r2SCAN-D4//ωB97X-D3(BJ) run on electron-attachment-induced cleavage of vapor-phase FeOF2 into neutral FeOF and the atomic fluorine anion (remark: not checked against measurements; the double hybrid and the other functionals disagree; a ground state's spin is unsure) finished: thermochemical threshold energy at 0 K = 0.76 eV
B2GP-PLYP-D3(BJ)//ωB97X-D3(BJ) run on gas-phase dissociative ionization e⁻ + AlMe2(nBu) → AlMe(nBu)⁺ + CH3 + 2 e⁻ (remark: not checked against measurements) finished: thermochemical threshold energy at 0 K = 9.09 eV
r2SCAN-D4//ωB97X-D3(BJ) run on electron-attachment-induced cleavage of vapor-phase RhOBr2 into neutral RhOBr and the atomic bromine anion (remark: not checked against measurements) finished: thermochemical threshold energy at 0 K = -0.54 eV
ωB97M-V//ωB97X-D3(BJ) run on F⁻ formation from gaseous SnH3F by electron-induced ion-pair dissociation, leaving SnH3⁺ (remark: not checked against measurements) finished: thermochemical threshold energy at 0 K = 9.23 eV
PBE0-D3(BJ)//ωB97X-D3(BJ) run on gas-phase dissociative electron attachment e⁻ + Mo(EtCp)(NO) → Mo(NO) + EtCp⁻ (remark: not checked against measurements; a ground state's spin is unsure) finished: thermochemical threshold energy at 0 K = 1.90 eV
ωB97M-V//ωB97X-D3(BJ) run on the gas-phase dissociative electron attachment e⁻ + B(CF3)2 → B(CF3) + CF3⁻ (remark: not checked against measurements) finished: thermochemical threshold energy at 0 K = 1.40 eV
CCSD(T)//ωB97X-D3(BJ) run on W(CO)2⁻ + NH3⁺ ion-pair channel of gas-phase W(CO)2(NH3) under electron impact (remark: not checked against measurements) finished: thermochemical threshold energy at 0 K = 9.84 eV
ωB97M-V//ωB97X-D3(BJ) run on H⁻ formation from gaseous MoH2F by electron-induced ion-pair dissociation, leaving MoHF⁺ (remark: not checked against measurements) finished: thermochemical threshold energy at 0 K = 10.27 eV
CCSD(T)//ωB97X-D3(BJ) run on gas-phase ion-pair formation e⁻ + CrO2Me2 → CrO2Me⁻ + CH3⁺ + e⁻ (remark: not checked against measurements; some of this molecule's thresholds have a large triples correction) finished: thermochemical threshold energy at 0 K = 9.75 eV
PBE0-D3(BJ)//ωB97X-D3(BJ) run on gas-phase ion-pair formation e⁻ + SnCl2(OMe2) → SnCl(OMe2)⁺ + Cl⁻ + e⁻ (remark: not checked against measurements) finished: thermochemical threshold energy at 0 K = 6.63 eV
ωB97M-V//ωB97X-D3(BJ) run on ReBr2⁺ + Br + 2e⁻ channel in electron ionization of gaseous ReBr3 (remark: not checked against measurements) finished: thermochemical threshold energy at 0 K = 11.39 eV
r2SCAN-D4//ωB97X-D3(BJ) run on dissociative ionization of gaseous Sn(OH)4 by electron impact to give Sn(OH)3 + OH⁺ + 2 e⁻ (remark: not checked against measurements) finished: thermochemical threshold energy at 0 K = 16.55 eV
r2SCAN-D4//ωB97X-D3(BJ) run on gas-phase ion-pair formation e⁻ + BMe2(NEt2) → BMe(NEt2)⁺ + CH3⁻ + e⁻ (remark: not checked against measurements) finished: thermochemical threshold energy at 0 K = 9.63 eV
B2GP-PLYP-D3(BJ)//ωB97X-D3(BJ) run on the gas-phase dissociative electron attachment e⁻ + n-C5H12 → nPr⁻ + C2H5, parent molecule: pentane (remark: not checked against measurements) finished: thermochemical threshold energy at 0 K = 3.74 eV
PBE0-D3(BJ)//ωB97X-D3(BJ) run on gas-phase ion-pair formation e⁻ + HfCl(OEt) → Hf(OEt)⁺ + Cl⁻ + e⁻ (remark: not checked against measurements; the spin-orbit correction may lower a closed shell slightly too much) finished: thermochemical threshold energy at 0 K = 7.65 eV
ωB97M-V//ωB97X-D3(BJ) run on the gas-phase ion-pair formation e⁻ + GaHEt2 → GaHEt⁺ + C2H5⁻ + e⁻ (remark: not checked against measurements) finished: thermochemical threshold energy at 0 K = 9.52 eV
PBE0-D3(BJ)//ωB97X-D3(BJ) run on gas-phase ion-pair formation e⁻ + GeMe2I → GeMeI⁺ + CH3⁻ + e⁻ (remark: not checked against measurements) finished: thermochemical threshold energy at 0 K = 10.20 eV
r2SCAN-D4//ωB97X-D3(BJ) run on gas-phase ion-pair formation e⁻ + ZnMe(SMe) → ZnMe⁺ + SMe⁻ + e⁻ (remark: not checked against measurements) finished: thermochemical threshold energy at 0 K = 9.04 eV
ωB97M-V//ωB97X-D3(BJ) run on dissociative electron ionisation of an isolated GaCl(PH3) molecule giving neutral Ga(PH3), Cl⁺ and 2 outgoing electrons (remark: not checked against measurements) finished: thermochemical threshold energy at 0 K = 17.72 eV
B2GP-PLYP-D3(BJ)//ωB97X-D3(BJ) run on the gas-phase dissociative electron attachment e⁻ + TaO(NH2) → Ta(NH2) + O⁻ (remark: not checked against measurements; spin-contaminated) finished: thermochemical threshold energy at 0 K = 6.77 eV
B2GP-PLYP-D3(BJ)//ωB97X-D3(BJ) run on dissociative electron ionisation of an isolated RuO2Cl2 molecule giving neutral RuOCl2, O⁺ and 2 outgoing electrons (remark: not checked against measurements; a ground state's spin is unsure) finished: thermochemical threshold energy at 0 K = 17.80 eV
ωB97M-V//ωB97X-D3(BJ) run on gas-phase dissociative ionization e⁻ + La(tBu)Cl2 → LaCl2 + tBu⁺ + 2 e⁻ (remark: not checked against measurements) finished: thermochemical threshold energy at 0 K = 9.20 eV
r2SCAN-D4//ωB97X-D3(BJ) run on the gas-phase ion-pair formation e⁻ + WCl5(C2H4) → WCl4(C2H4)⁺ + Cl⁻ + e⁻ (remark: not checked against measurements) finished: thermochemical threshold energy at 0 K = 6.97 eV
B2GP-PLYP-D3(BJ)//ωB97X-D3(BJ) run on AsCl2⁺ + H + 2e⁻ channel in electron ionization of gaseous AsHCl2 (remark: not checked against measurements) finished: thermochemical threshold energy at 0 K = 11.27 eV
ωB97M-V//ωB97X-D3(BJ) run on the gas-phase dissociative ionization e⁻ + Ir(MeCp)(CO)2 → Ir(MeCp)(CO)⁺ + CO + 2 e⁻ (remark: not checked against measurements; far from the other functionals) finished: thermochemical threshold energy at 0 K = 9.49 eV
CCSD(T)//ωB97X-D3(BJ) run on electron-impact cracking of GeH3(OH) gas to GeH3⁺ + OH + 2e⁻ (remark: not checked against measurements) finished: thermochemical threshold energy at 0 K = 12.25 eV
ωB97M-V//ωB97X-D3(BJ) run on gas-phase dissociative ionization e⁻ + ScMe2 → ScMe⁺ + CH3 + 2 e⁻ (remark: not checked against measurements) finished: thermochemical threshold energy at 0 K = 8.65 eV
r2SCAN-D4//ωB97X-D3(BJ) run on gas-phase dissociative electron attachment e⁻ + GaCl2(Me-amd) → GaCl(Me-amd) + Cl⁻, Me-amd: N,N'-dimethylacetamidinato (remark: not checked against measurements) finished: thermochemical threshold energy at 0 K = 0.87 eV
B2GP-PLYP-D3(BJ)//ωB97X-D3(BJ) run on gas-phase dissociative ionization e⁻ + InMe2Cl → InMeCl + CH3⁺ + 2 e⁻ (remark: not checked against measurements) finished: thermochemical threshold energy at 0 K = 12.36 eV
ωB97M-V//ωB97X-D3(BJ) run on electron-induced dipolar dissociation of gaseous GeCl3(OH) into GeCl3⁺ and OH⁻ (remark: not checked against measurements) finished: thermochemical threshold energy at 0 K = 10.89 eV
r2SCAN-D4//ωB97X-D3(BJ) run on electron-impact cracking of TaF3(OH) gas to TaF3⁺ + OH + 2e⁻ (remark: not checked against measurements) finished: thermochemical threshold energy at 0 K = 12.90 eV
PBE0-D3(BJ)//ωB97X-D3(BJ) run on gas-phase dissociative electron attachment e⁻ + ZnEt(NHMe) → ZnEt⁻ + NHMe (remark: not checked against measurements) finished: thermochemical threshold energy at 0 K = 2.31 eV